First-principles data

Zn2MgTe3 (Cc), pair: Mg Zn by PET-MAD, in a cluster expansion on structures that the potential relaxed and DFT didn't (remark: not scaled to DFT) → antisite fraction at 1000 K (MLIP cluster expansion scaled to DFT) 66.7 %, ordering energy from an MLIP-based cluster expansion, scaled to DFT 0.0 meV atom⁻¹